Computed values

crystal; symmetry; theory; volume [Å³/atom]
MgCdGe2O6; Pmn21; DFT-PBEsol; 9.9